| compound | symmetry | case | method | remark | result |
|---|---|---|---|---|---|
| amorphous indium gallium zinc oxide with an atomic ratio of In:Ga:Zn = 4:1:1 | - | Zn atom (bonded to 5 O; to 4 O without the defect; 3.39 Å from the defect) at an O vacancy (charge +2; the missing O was bonded to 3 In and 1 Zn; nearest metals In at 2.4 Å, In at 2.6 Å, Zn at 2.6 Å, In at 2.7 Å and In at 3.3 Å) | LAK on r²SCAN geometries | such values missed their lab check; a learned potential made the glass | ⁶⁷Zn quadrupolar coupling constant C_Q -18.1 MHz |
| alpha-Al2O3 | R-3c, no. 167 | Ge atom occupying an Al lattice site adjacent to a vacant Al site, charge +1, spin 3/2, about C3 symmetry, nucleus: Al with 6 O at 1.85 to 1.97 Å, 4.0 Å from the atom with the most spin, mean of 3 alike | DD-PBE0 on HSE06 geometries | a state with opposed spins is lower; the ground state is unsure; the isotropic part lacks core polarization | a_iso(²⁷Al) 1.57 MHz; axial hyperfine coupling constant b of ²⁷Al with A∥ = a + 2b 0.61 MHz |